{"compound": "alpha-quartz SiO2", "space_group": "P3221", "system": "C on O's site next to N on O's site, charge 0, spin 1/2, about C1 symmetry, nucleus: Si with 4 O at 1.61 Å, 4.4 Å from the atom with the most spin", "method": "r²SCAN on HSE06 geometries", "remark": "the isotropic part lacks core polarization", "isotropic ²⁹Si hyperfine coupling a [MHz]": -8.37, "axial ²⁹Si hyperfine coupling b (A∥ = a + 2b) [MHz]": -0.67}